Simulation summary

At the r2SCAN meta-GGA level, P at the (10$\bar{1}$3)[1$\bar{2}$10] symmetric tilt grain boundary of hcp Ru (on the most open Ru site of the GB, 1 solute/0.67 nm²) (remark: this method missed its lab check) shows a segregation energy from a substitutional site in bulk Ru (negative if bound) of -0.12 eV.